DFT results

| Compound | Space group | Case | Method | Result |
|---|---|---|---|---|
| RuCuZn₃ | Cmcm | ruthenium-99 Mössbauer spectra | r2SCAN meta-GGA | isomeric shift of ruthenium referred to Ru metal -0.60 mm/s; eQV_zz(Ru) 0.01 mm/s |
| RbSrAcCl6 | P-31c | - | r2SCAN+rVV10 | modulus of the strontium nuclear quadrupole coupling e²Qq/h 14.4 MHz; highest NQR transition frequency for Sr 2.40 MHz; principal EFG component V_zz at the Ac site 12.3 ×10²¹ V/m²; EFG asymmetry (Ac) 0.00; principal EFG component V_zz at the Cl site -2.26 ×10²¹ V/m²; EFG asymmetry (Cl) 0.49 |
| RhPt₃Zn | Cmcm | - | r2SCAN meta-GGA | optical dielectric constant (real part, 633 nm) -13; dielectric loss factor ε″ at 633 nm wavelength 33 |
| RbErP₂Se₇ | C2 | - | r2SCAN+rVV10 | enthalpy of formation -0.82 eV per atom |